DFT results

## As2 Ca6 Se5 Zn2 (space group R-3m)
r2SCAN+rVV10 results
net magnetic moment μ: 0.00 μ_B/atom

## calcium cadmium telluride CaCdTe2 (space group Pna2_1)
r2SCAN+rVV10 results
mean atomic volume: 30.2 A^3/atom

## gallium oxide Ga33O47 (space group Pm)
r2SCAN results
enthalpy of formation: -2.02 eV per atom

## strontium zirconium nitride Sr2Zr3N5 (space group P2_1/m)
r2SCAN results
theoretical band-gap energy: 0.00 eV

## Ba7 K1 Nb4 O24 Sc4 (space group P-43m)
r2SCAN results
ρ: 5.76 g/cm^3
energy above the convex hull of competing phases: 19 meV/atom
cohesive energy: 6.43 eV per atom
electronic density of states at the Fermi level N(EF): 0.36 per eV per atom

## iron cobalt boride FeCoB8 (space group P2/m)
r2SCAN results
tensile modulus: 453 GPa

## intermetallic TaPtAl (space group F-43m)
r2SCANh results
mean atomic volume: 18.2 A^3/atom

## chalcopyrite copper indium telluride
DD-r2SCANH with spin-orbit coupling results
bandgap difference (lowest direct − fundamental, DD-r2SCANH): 0.00 eV

## CaCd15Ge15SiAs32 (space group P1)
HSEsol results
mean atomic volume: 24.7 A^3/atom

## indium(III) sulfide (space group I4_1/amd)
r2SCAN results
net magnetic moment μ: 0.00 μ_B/atom

## ordered TiRu2Sn0.5Ge0.5 (space group P4/mmm)
HSE06 results
theoretical smallest direct band-gap energy Eg,dir: 0.74 eV
theoretical SOC-corrected band gap: 0.71 eV

## intermetallic Ta6W5Hg2 (space group I4/mmm)
r2SCAN results
mean atomic volume: 17.7 A^3/atom

## copper(I) vanadate (space group Pnnm)
r2SCAN+U results
enthalpy of formation: -1.32 eV per atom

## TiNbAl (space group I4mm), (103) surface
PBEsol results
specific surface energy: 1.99 J m-2

## CsLiZn12Al2 (space group Amm2)
r2SCAN+rVV10 results
fractional area of the dominant set of symmetry-equivalent faces on the Wulff polyhedron: 46 %
crystal elongation from the Wulff construction: 1.02
sphericity (Wulff construction): 0.84
formation energy ΔEf for a 5 nm crystallite: 0.065 eV per atom

## intermetallic Fe3CuAl4 (space group P4/mmm)
r2SCAN results
enthalpy of formation: -0.22 eV per atom